We ran DFT (r2SCAN) on BaRhTeO6 (P312, #149) and found that its maximum phonon frequency is 698 cm^-1, its average phonon frequency is 364 cm^-1, its Debye characteristic temperature from the first moment of the phonon spectrum is 698 K, its largest phonon DOS gap is 85 cm^-1, its zero-point vibrational energy (ZPVE) is 67.7 meV atom⁻¹ and its specific heat at constant volume at 298 K is 0.364 J/g·K.